Ge, interstitial H adjacent to C on a lattice site, net magnetization 1 μB (q = 0), 0 μB (q = -1), metastable geometry for q = 0
functional: DD-r2SCAN
remark: it has rearranged away from the named sites
configuration-coordinate difference ΔQ between the q = 0 and q = -1 equilibrium geometries: 3.58 amu^½ Å
ΔR_max between charge states 0 and -1: 0.33 Å

α-quartz SiO2 [P3221], native O interstitial, overall spin moment 0 μB when the defect charge is 0, 1 μB when it is -1
functional: DD-r2SCAN
configuration-coordinate difference ΔQ between the q = 0 and q = -1 equilibrium geometries: 5.82 amu^½ Å
ΔR_max between charge states 0 and -1: 0.63 Å

InGaZnO4 [P2/m], vacancy of Ga next to a vacancy of O, with its cations ordered, on the O site with 2 Ga + 2 Zn neighbours at a mean 1.99 Å, net spin 1 μB at charge +2 and 2 μB at charge +1, in a metastable form at charge +2
functional: HISS
remark: may be a broken-symmetry spin state; one charge is never the lowest (negative U)
configuration-coordinate difference ΔQ between the q = +2 and q = +1 equilibrium geometries: 3.09 amu^½ Å
ΔR_max between charge states +2 and +1: 0.15 Å

an N vacancy near the interface of Si4O5N2 on Si(001), 3.4 Å into the amorphous Si4O5N2 from interface 1, at a site bonded to 3 Si
functional: HSE06
remark: one site in one model; this method missed its lab check; includes rebonding
configuration-coordinate difference ΔQ between the 0 and -1 charge states: 10.3 amu^½ Å

β-Ga2O3 [C2/m], interstitial N, net magnetization 1 μB (q = 0), 0 μB (q = -1), metastable geometry for q = 0
functional: DD-r2SCAN
configuration-coordinate difference ΔQ between the q = 0 and q = -1 equilibrium geometries: 2.77 amu^½ Å
ΔR_max between charge states 0 and -1: 0.21 Å

AlN, Ge-for-N substitution, overall spin moment 1 μB when the defect charge is 0, 0 μB when it is -1
functional: r²SCAN
configuration-coordinate difference ΔQ between the q = 0 and q = -1 equilibrium geometries: 1.57 amu^½ Å
ΔR_max between charge states 0 and -1: 0.13 Å

4H-SiC, Ir-for-Si substitution, at a hexagonal (h) Si lattice site, total spin moment 2 μB in the -1 charge state and 3 μB in the -2 charge state
functional: HISS
configuration-coordinate difference ΔQ between the q = -1 and q = -2 equilibrium geometries: 0.67 amu^½ Å
ΔR_max between charge states -1 and -2: 0.07 Å

Si, Sn on a lattice site adjacent to S on a lattice site, overall spin moment 0 μB when the defect charge is +2, 1 μB when it is +1
functional: DD-r2SCAN
configuration-coordinate difference ΔQ between the q = +2 and q = +1 equilibrium geometries: 0.79 amu^½ Å
ΔR_max between charge states +2 and +1: 0.04 Å

zinc-blende Si0.5Ge0.5, interstitial H adjacent to a Sb-for-Si substitution, ordered alloy, total magnetic moment 0 μB for q = +2 and 1 μB for q = +1, metastable configuration for q = +1
functional: HISS
remark: one charge is never the lowest (negative U); the pair isn't bound at some charges
configuration-coordinate difference ΔQ between the q = +2 and q = +1 equilibrium geometries: 1.30 amu^½ Å
ΔR_max between charge states +2 and +1: 0.09 Å

GaN, interstitial W, net magnetization 0 μB (q = +4), 1 μB (q = +3), metastable geometry for q = +4
functional: r²SCAN
configuration-coordinate difference ΔQ between the q = +4 and q = +3 equilibrium geometries: 2.70 amu^½ Å
ΔR_max between charge states +4 and +3: 0.15 Å

monoclinic HfO2 [P21/c], interstitial Rh, net spin 0 μB at charge +1 and 1 μB at charge 0
functional: HSE06
remark: one charge is never the lowest (negative U)
configuration-coordinate difference ΔQ between the q = +1 and q = 0 equilibrium geometries: 5.11 amu^½ Å
ΔR_max between charge states +1 and 0: 0.41 Å

β-Si3N4 [P63/m], Ge-for-N substitution, N site in a shell of 3 Si, mean radius 1.74 Å, charge states -2 and -3 with net moments of 1 μB and 0 μB respectively
functional: DD-r2SCAN
remark: it has rearranged away from the named sites; one charge is never the lowest (negative U)
configuration-coordinate difference ΔQ between the q = -2 and q = -3 equilibrium geometries: 2.02 amu^½ Å
ΔR_max between charge states -2 and -3: 0.19 Å

monoclinic ZrO2, S-for-O substitution, on O bonded to 3 Zr at 2.09 Å on average, magnetization 1 μB per cell at charge +3 and 0 μB per cell at charge +2, not the lowest-energy form at charge +2
functional: DD-r2SCAN
remark: it has rearranged away from the named sites; one charge is never the lowest (negative U)
configuration-coordinate difference ΔQ between the q = +3 and q = +2 equilibrium geometries: 2.38 amu^½ Å
ΔR_max between charge states +3 and +2: 0.23 Å

oxygen vacancy (V_O) close to the interface between amorphous SiO2 and amorphous InGaZnO4 (model 2), distance to interface 1 = 2.9 Å, in a-SiO2, Si coordination number 2
functional: HSE06
remark: one site in one model; includes a wider rearrangement of the stack; the carrier is trapped on other atoms nearby; not converged with the cell's size; this method missed its lab check; includes rebonding
configuration-coordinate difference ΔQ between the +2 and 0 charge states: 12.6 amu^½ Å

sapphire (Al2O3), interstitial Rh, net magnetization 0 μB (q = +3), 1 μB (q = +2), metastable geometry for q = +2
functional: DD-r2SCAN
configuration-coordinate difference ΔQ between the q = +3 and q = +2 equilibrium geometries: 1.50 amu^½ Å
ΔR_max between charge states +3 and +2: 0.19 Å

interstitial H near the SiO2/Si(110) interface, 5.2 Å deep in the amorphous SiO2 measured from interface #2, number of bonds: 1 to O for charge +1 e, 1 to Si for charge -1 e
functional: HSE06
remark: one site in one model; a metastable level; a lower state of another sort isn't counted; its depth differs with its charge; this method missed its lab check; includes rebonding
configuration-coordinate difference ΔQ between the 0 and -1 charge states: 6.8 amu^½ Å

V_O near the Al2O3/Al0.25Ga0.75N(0001) interface, interface 1, Al0.25Ga0.75N (0001) (Ga face)/amorphous Al2O3, d = 2.7 Å into the Al2O3, site bonded to 4 Al atoms
functional: HSE06
remark: one site in one model; includes a wider rearrangement of the stack; not converged with the cell's size; a lower structure may be missing; this method missed its lab check; includes rebonding
configuration-coordinate difference ΔQ between the +2 and 0 charge states: 17.8 amu^½ Å

interstitial H near the interface of SiO2 on Si0.75Ge0.25(001) strained to Si, 2.0 Å into the amorphous SiO2 from interface 2, bonded to 1 O at charge +1, bonded to 1 H at charge -1
functional: HSE06
remark: one site in one model; a metastable level; the defect moves or rebonds away from this site; this method missed its lab check; includes rebonding
configuration-coordinate difference ΔQ between the +1 and 0 charge states: 3.1 amu^½ Å

O vacancy near the a-SiO2/monolayer-MoS2 interface, distance to interface 1 = 2.7 Å, in a-SiO2, Si coordination number 2
functional: HSE06+D3(BJ)
remark: one site in one model; a metastable level; not converged with the cell's size; this method missed its lab check; includes rebonding
configuration-coordinate difference ΔQ between the +2 and +1 charge states: 19.8 amu^½ Å

ZnO, Pd-for-Zn substitution, overall spin moment 2 μB when the defect charge is 0, 1 μB when it is -1
functional: HISS
configuration-coordinate difference ΔQ between the q = 0 and q = -1 equilibrium geometries: 3.59 amu^½ Å
ΔR_max between charge states 0 and -1: 0.31 Å

H interstitial near the amorphous HfO2/monolayer MoS2 interface, 0.3 Å into the monolayer MoS2 from interface 1, bonded to 1 O at charge +1, bonded to 1 Hf at charge -1
functional: HSE06+D3(BJ)
remark: one site in one model; one charge is only metastable; its depth differs with its charge; this method missed its lab check; includes rebonding
configuration-coordinate difference ΔQ between the +1 and -1 charge states: 13.2 amu^½ Å

A-type La2O3, missing O atom, on O bonded to 4 La at 2.39 Å on average, magnetization 0 μB per cell at charge +2 and 1 μB per cell at charge +1, not the lowest-energy form at charge +1
functional: HISS
configuration-coordinate difference ΔQ between the q = +2 and q = +1 equilibrium geometries: 3.67 amu^½ Å
ΔR_max between charge states +2 and +1: 0.20 Å

bixbyite In2O3 [Ia-3], Ni-for-In substitution, In site in a shell of 6 O, mean radius 2.18 Å, charge states +1 and 0 with net moments of 0 μB and 1 μB respectively
functional: DD-r2SCAN
configuration-coordinate difference ΔQ between the q = +1 and q = 0 equilibrium geometries: 2.33 amu^½ Å
ΔR_max between charge states +1 and 0: 0.27 Å

interstitial O near the interface of amorphous HfO2 on amorphous SiO2, 1.8 Å into the amorphous HfO2 from interface 2, bonded to 4 Hf at charge +2, bonded to 2 Hf + 1 Si at charge -2
functional: HSE06
remark: one site in one model; includes a wider rearrangement of the stack; the defect moves or rebonds away from this site; not converged with the cell's size; this method missed its lab check; includes rebonding
configuration-coordinate difference ΔQ between the +2 and 0 charge states: 12.7 amu^½ Å